Simulation summary

6R-PbI2 [No. 166], atomically thin sheet, 3-layer slab by PBE+D3(BJ) → cleavage energy 0.20 J/m2
monoclinic intermetallic Co4Pd3(100) surface [No. 12], thickness t = 15.6 Å by DFT-r2SCAN (remark: doubtful: it includes the strain energy of another functional's geometry) → surface energy γ 2.02 J/m2